Computed values

formula; case; method; remark; result
solid Os(C7H8)(C6H8) (C7H8 has SMILES Cc1ccccc1, C6H8 has SMILES C1=CCCC=C1); molecular crystal, space group P-1, 2 formula units per primitive cell, hypothetical packing copied from the Ru analogue; PBE0-D4//rev-vdW-DF2; the same calculation in rev-vdW-DF2 missed its lab check on differences between like compounds; "static sublimation energy (no vibrations) 94.0 kJ/mol; sublimation enthalpy at 298 K 88.4 kJ/mol; D4 dispersion part of the static sublimation energy 106.4 kJ/mol"
the sublimation Rh4F20(s) → Rh4F20(g); molecular crystal, space group P21/c, 2 formula units per primitive cell; r2SCAN+rVV10//rev-vdW-DF2; "the same calculation in rev-vdW-DF2 missed its lab check on differences between like compounds; a free molecule has an imaginary mode; a free molecule's electronic state is unsure"; "static sublimation energy (no vibrations) 156.1 kJ/mol; sublimation enthalpy at 298 K 151.5 kJ/mol"
solid Al(C8H20N3)Cl2 (C8H20N3 has SMILES CN(C)CC[N-]CCN(C)C); molecular crystal, space group P21/c, 4 formula units per primitive cell, hypothetical packing copied from the Ga analogue, an ordered model of a disordered crystal; r2SCAN+rVV10//rev-vdW-DF2; the same calculation in rev-vdW-DF2 missed its lab check on differences between like compounds; "static sublimation energy (no vibrations) 107.2 kJ/mol; sublimation enthalpy at 298 K (estimated as the static energy minus 2RT) 102.3 kJ/mol"
the sublimation Ga2(dmae)2(Me)4(s) → Ga2(dmae)2(Me)4(g); molecular crystal, space group Pna21, hypothetical packing copied from the In analogue; r2SCAN-D4//rev-vdW-DF2; the same calculation in rev-vdW-DF2 missed its lab check on differences between like compounds; "static sublimation energy (no vibrations) 109.4 kJ/mol; sublimation enthalpy at 298 K 104.9 kJ/mol; D4 dispersion part of the static sublimation energy 72.2 kJ/mol"
solid Ga2(NEt2)2(tBu)Cl3; molecular crystal, space group P21/c, 4 formula units per primitive cell; PBE0-D4//rev-vdW-DF2; the same calculation in rev-vdW-DF2 missed its lab check on differences between like compounds; "static sublimation energy (no vibrations) 115.2 kJ/mol; sublimation enthalpy at 298 K (estimated as the static energy minus 2RT) 110.2 kJ/mol; D4 dispersion part of the static sublimation energy 120.0 kJ/mol"
solid Ru(C5H4F)2 (C5H4F has SMILES Fc1cc[cH-]c1); molecular crystal, space group P21/c, 4 formula units per primitive cell, hypothetical packing copied from the Fe analogue; rev-vdW-DF2; "this method missed its lab check on differences between like compounds; this functional's sublimation energies depend on the pseudopotentials"; "static sublimation energy (no vibrations) 97.4 kJ/mol; sublimation enthalpy at 298 K 91.6 kJ/mol; energy to separate the crystal into unrelaxed molecules 100.4 kJ/mol; energy change of a free molecule on relaxing from its shape in the crystal -3.0 kJ/mol"
solid Pt(C8H5F3NO)2 (C8H5F3NO has SMILES [O-]C(=Cc1ccccn1)C(F)(F)F); molecular crystal, space group P-1, 2 formula units per primitive cell; PBE0-D4//rev-vdW-DF2; the same calculation in rev-vdW-DF2 missed its lab check on differences between like compounds; "static sublimation energy (no vibrations) 141.1 kJ/mol; sublimation enthalpy at 298 K (estimated as the static energy minus 2RT) 136.2 kJ/mol; D4 dispersion part of the static sublimation energy 158.0 kJ/mol"
solid Zr(C11H19O4)2(NEt2)2 (C11H19O4 has SMILES CC(C)(C)OC(=O)C=C([O-])OC(C)(C)C); molecular crystal, space group P-1, 4 formula units per primitive cell, hypothetical packing copied from the Hf analogue, an ordered model of a disordered crystal; r2SCAN+rVV10//rev-vdW-DF2; the same calculation in rev-vdW-DF2 missed its lab check on differences between like compounds; "static sublimation energy (no vibrations) 176.2 kJ/mol; sublimation enthalpy at 298 K (estimated as the static energy minus 2RT) 171.2 kJ/mol"
solid C11H23PSi (SMILES C[Si](C)(C)P1C2CCCC1CCC2); molecular crystal, space group P21/c, 4 formula units per primitive cell; rev-vdW-DF2; "this method missed its lab check on differences between like compounds; this functional's sublimation energies depend on the pseudopotentials"; "static sublimation energy (no vibrations) 104.7 kJ/mol; sublimation enthalpy at 298 K (estimated as the static energy minus 2RT) 99.7 kJ/mol; energy to separate the crystal into unrelaxed molecules 106.3 kJ/mol; energy change of a free molecule on relaxing from its shape in the crystal -1.6 kJ/mol"
solid Fe(tBu-amd)2; molecular crystal, space group Aea2, 2 formula units per primitive cell; rev-vdW-DF2; "this method missed its lab check on differences between like compounds; this functional's sublimation energies depend on the pseudopotentials"; "static sublimation energy (no vibrations) 130.7 kJ/mol; sublimation enthalpy at 298 K 125.0 kJ/mol; energy to separate the crystal into unrelaxed molecules 138.3 kJ/mol; energy change of a free molecule on relaxing from its shape in the crystal -7.6 kJ/mol"
sublimation Ga2(C2H4S2)2(Me)2(s) → Ga2(C2H4S2)2(Me)2(g) (C2H4S2 has SMILES [S-]CC[S-]); molecular crystal, space group P-1, 1 formula unit per primitive cell; r2SCAN+rVV10//rev-vdW-DF2; "the same calculation in rev-vdW-DF2 missed its lab check on differences between like compounds; a free molecule has an imaginary mode"; "static sublimation energy (no vibrations) 140.3 kJ/mol; sublimation enthalpy at 298 K 133.5 kJ/mol"
sublimation reaction 1/2 Ta2I10(s) = TaI5(g); molecular crystal, space group P-1, 1 formula unit per primitive cell, hypothetical packing copied from the Nb analogue; r2SCAN+rVV10//rev-vdW-DF2; the same calculation in rev-vdW-DF2 missed its lab check on differences between like compounds; "static sublimation energy (no vibrations) 125.0 kJ/mol; sublimation enthalpy at 298 K 120.1 kJ/mol"
solid C3H6Cl6Si3 (SMILES Cl[Si]1(Cl)C[Si](Cl)(Cl)C[Si](Cl)(Cl)C1); molecular crystal, space group P-1, 2 formula units per primitive cell; r2SCAN+rVV10//rev-vdW-DF2; the same calculation in rev-vdW-DF2 missed its lab check on differences between like compounds; "static sublimation energy (no vibrations) 102.3 kJ/mol; sublimation enthalpy at 298 K 97.9 kJ/mol"
solid Ir(C6H10)(C5H5) (C6H10 has SMILES C=C(C)C(=C)C); molecular crystal, space group P21/c, 4 formula units per primitive cell, hypothetical packing copied from the Co analogue; r2SCAN-D4//rev-vdW-DF2; the same calculation in rev-vdW-DF2 missed its lab check on differences between like compounds; "static sublimation energy (no vibrations) 86.5 kJ/mol; sublimation enthalpy at 298 K 81.1 kJ/mol; D4 dispersion part of the static sublimation energy 55.0 kJ/mol"
solid Hf(C5H5)2(OMe)Cl; molecular crystal, space group Pbca, 8 formula units per primitive cell, hypothetical packing copied from the Ti analogue; PBE0-D4//rev-vdW-DF2; the same calculation in rev-vdW-DF2 missed its lab check on differences between like compounds; "static sublimation energy (no vibrations) 96.2 kJ/mol; sublimation enthalpy at 298 K (estimated as the static energy minus 2RT) 91.2 kJ/mol; D4 dispersion part of the static sublimation energy 91.9 kJ/mol"
the sublimation 2 Pr(C2H12B2N)3(s) → Pr2B12C12H72N6(g) (C2H12B2N has SMILES [BH3-][N+]([BH3-])(C)C); chain structure, space group P21/c, 4 formula units per primitive cell; PBE0-D4//rev-vdW-DF2; the same calculation in rev-vdW-DF2 missed its lab check on differences between like compounds; "static sublimation energy (no vibrations) 164.5 kJ/mol; sublimation enthalpy at 298 K (estimated as the static energy minus 2RT) 159.5 kJ/mol"
solid C9H18N3O6Sb (SMILES CN(C)C(=O)[O][Sb]([O]C(=O)N(C)C)[O]C(=O)N(C)C); molecular crystal, space group P21/c, 4 formula units per primitive cell; r2SCAN-D4//rev-vdW-DF2; the same calculation in rev-vdW-DF2 missed its lab check on differences between like compounds; "static sublimation energy (no vibrations) 141.1 kJ/mol; sublimation enthalpy at 298 K (estimated as the static energy minus 2RT) 136.2 kJ/mol; D4 dispersion part of the static sublimation energy 76.6 kJ/mol"
solid Ta(tBu-amd)2(NtBu)Br; molecular crystal, space group P21/c, 4 formula units per primitive cell, an ordered model of a disordered crystal; r2SCAN-D4//rev-vdW-DF2; the same calculation in rev-vdW-DF2 missed its lab check on differences between like compounds; "static sublimation energy (no vibrations) 127.5 kJ/mol; sublimation enthalpy at 298 K (estimated as the static energy minus 2RT) 122.6 kJ/mol; D4 dispersion part of the static sublimation energy 88.2 kJ/mol"
solid Hf(C11H19O4)2(OtBu)2 (C11H19O4 has SMILES CC(C)(C)OC(=O)C=C([O-])OC(C)(C)C); molecular crystal, space group P-1, 4 formula units per primitive cell, hypothetical packing copied from the Zr analogue, an ordered model of a disordered crystal; r2SCAN+rVV10//rev-vdW-DF2; the same calculation in rev-vdW-DF2 missed its lab check on differences between like compounds; "static sublimation energy (no vibrations) 163.4 kJ/mol; sublimation enthalpy at 298 K (estimated as the static energy minus 2RT) 158.5 kJ/mol"
sublimation 1/2 Rh2(C11H19N2)4(s) → RhC22H38N4(g) (C11H19N2 has SMILES CC(C)(C)c1cc(C(C)(C)C)[n-]n1); molecular crystal, space group C2/c, 2 formula units per primitive cell; r2SCAN-D4//rev-vdW-DF2; the same calculation in rev-vdW-DF2 missed its lab check on differences between like compounds; "static sublimation energy (no vibrations) 313.6 kJ/mol; sublimation enthalpy at 298 K 308.1 kJ/mol"
solid Sc(C7H9O2)3 (C7H9O2 has SMILES CC(=O)C1=C([O-])CCC1); molecular crystal, space group P21/c, 4 formula units per primitive cell, hypothetical packing copied from the Al analogue; r2SCAN+rVV10//rev-vdW-DF2; the same calculation in rev-vdW-DF2 missed its lab check on differences between like compounds; "static sublimation energy (no vibrations) 196.1 kJ/mol; sublimation enthalpy at 298 K (estimated as the static energy minus 2RT) 191.1 kJ/mol"
process 2 SnCl2(cr) → Sn2Cl4(g); chain structure, space group Pnma, 4 formula units per primitive cell; r2SCAN+rVV10//rev-vdW-DF2; the same calculation in rev-vdW-DF2 missed its lab check on differences between like compounds; "static sublimation energy (no vibrations) 155.1 kJ/mol; sublimation enthalpy at 298 K 150.7 kJ/mol"
solid Zn(ptac)2(CH4O)2 (CH4O has SMILES CO); molecular crystal, space group P-1, 1 formula unit per primitive cell; r2SCAN+rVV10//rev-vdW-DF2; the same calculation in rev-vdW-DF2 missed its lab check on differences between like compounds; "static sublimation energy (no vibrations) 207.3 kJ/mol; sublimation enthalpy at 298 K (estimated as the static energy minus 2RT) 202.3 kJ/mol"
solid Nb(C7H7)(C5H4Me) (C7H7 has SMILES C1=CC=C[CH-]C=C1); molecular crystal, space group P21/c, 4 formula units per primitive cell, hypothetical packing copied from the Ta analogue; PBE0-D4//rev-vdW-DF2; the same calculation in rev-vdW-DF2 missed its lab check on differences between like compounds; "static sublimation energy (no vibrations) 89.9 kJ/mol; sublimation enthalpy at 298 K (estimated as the static energy minus 2RT) 85.0 kJ/mol; D4 dispersion part of the static sublimation energy 92.3 kJ/mol"
sublimation reaction 1/4 Ir4F20(s) = IrF5(g); molecular crystal, space group P21/c, 2 formula units per primitive cell, hypothetical packing copied from the Rh analogue; rev-vdW-DF2; "this method missed its lab check on differences between like compounds; this functional's sublimation energies depend on the pseudopotentials"; "static sublimation energy (no vibrations) 165.3 kJ/mol; sublimation enthalpy at 298 K 159.9 kJ/mol"
sublimation 1/2 Cu2(C11H23N2O)2(s) → CuC11H23N2O(g) (C11H23N2O has SMILES CC(C)N=C([N-]C(C)C)OC(C)(C)C); molecular crystal, space group Pbca, 4 formula units per primitive cell; rev-vdW-DF2; "this method missed its lab check on differences between like compounds; this functional's sublimation energies depend on the pseudopotentials"; "static sublimation energy (no vibrations) 306.6 kJ/mol; sublimation enthalpy at 298 K 299.6 kJ/mol"
sublimation Al2(C5H9O2)2(C4H9)4(s) → Al2(C5H9O2)2(C4H9)4(g) (C5H9O2 has SMILES [O-]CC1CCCO1, C4H9 has SMILES [CH2-]C(C)C); molecular crystal, space group P-1, 1 formula unit per primitive cell; rev-vdW-DF2; "this method missed its lab check on differences between like compounds; this functional's sublimation energies depend on the pseudopotentials"; "static sublimation energy (no vibrations) 182.6 kJ/mol; sublimation enthalpy at 298 K (estimated as the static energy minus 2RT) 177.6 kJ/mol; energy to separate the crystal into unrelaxed molecules 188.4 kJ/mol; energy change of a free molecule on relaxing from its shape in the crystal -5.8 kJ/mol"
the sublimation 1/2 Al2(C2H6NO)2(Et)4(s) → AlC6H16NO(g) (C2H6NO has SMILES NCC[O-]); molecular crystal, space group P21/c, 2 formula units per primitive cell; rev-vdW-DF2; "this method missed its lab check on differences between like compounds; this functional's sublimation energies depend on the pseudopotentials"; "static sublimation energy (no vibrations) 152.8 kJ/mol; sublimation enthalpy at 298 K 147.5 kJ/mol"
sublimation Cu3(C5ClF6N2)3(s) → Cu3(C5ClF6N2)3(g) (C5ClF6N2 has SMILES FC(F)(F)c1n[n-]c(C(F)(F)F)c1Cl); molecular crystal, space group P-1, 2 formula units per primitive cell, an ordered model of a disordered crystal; rev-vdW-DF2; "this method missed its lab check on differences between like compounds; this functional's sublimation energies depend on the pseudopotentials"; "static sublimation energy (no vibrations) 170.9 kJ/mol; sublimation enthalpy at 298 K (estimated as the static energy minus 2RT) 165.9 kJ/mol; energy to separate the crystal into unrelaxed molecules 175.7 kJ/mol; energy change of a free molecule on relaxing from its shape in the crystal -4.8 kJ/mol"
solid Al(C14H28NSi3)(Et)2 (C14H28NSi3 has SMILES C[Si](C)(C)[C-]([Si](C)(C)C)[Si](C)(C)c1ccccn1); molecular crystal, space group P-1, 2 formula units per primitive cell; rev-vdW-DF2; "this method missed its lab check on differences between like compounds; this functional's sublimation energies depend on the pseudopotentials"; "static sublimation energy (no vibrations) 138.2 kJ/mol; sublimation enthalpy at 298 K (estimated as the static energy minus 2RT) 133.3 kJ/mol; energy to separate the crystal into unrelaxed molecules 143.2 kJ/mol; energy change of a free molecule on relaxing from its shape in the crystal -5.0 kJ/mol"
solid Ni(C4H7N2O2)2 (C4H7N2O2 has SMILES CC(=N[O-])C(C)=NO); molecular crystal, space group C2/c; rev-vdW-DF2; "this method missed its lab check on differences between like compounds; the crystal has an imaginary mode; this functional's sublimation energies depend on the pseudopotentials"; "static sublimation energy (no vibrations) 151.8 kJ/mol; sublimation enthalpy at 298 K 145.8 kJ/mol; energy to separate the crystal into unrelaxed molecules 153.6 kJ/mol; energy change of a free molecule on relaxing from its shape in the crystal -1.7 kJ/mol"
sublimation 1/2 Al2(C7H10NO)2(Me)4(s) → AlC9H16NO(g) (C7H10NO has SMILES [O-]N=C1CC2CCC1C2); molecular crystal, space group C2/c, 2 formula units per primitive cell; PBE0-D4//rev-vdW-DF2; the same calculation in rev-vdW-DF2 missed its lab check on differences between like compounds; "static sublimation energy (no vibrations) 172.3 kJ/mol; sublimation enthalpy at 298 K (estimated as the static energy minus 2RT) 167.4 kJ/mol"